compound; symmetry; functional; G [GPa]; E-modulus [GPa]
TlUO3; Pm-3m; DFT (r2SCAN); 64; 169
mullite-type Bi2Al4O9; -; DFT (r2SCAN); 79; 194
Ba6Re2ON6; R-3; DFT (r2SCAN); 27; 71
Cu2GaS3; Cc; r²SCAN+rVV10; 31; 84
Ca5Ga2N4; Cmce; DFT (r2SCAN); 51; 126
V6W3Mo; P2_1/m; DFT (r2SCAN); 63; 174
MgMn2SnO6; R3; r²SCAN+U; 78; 202
rock-salt yttrium bismuthide; Fm-3m; r²SCAN+rVV10; 37; 92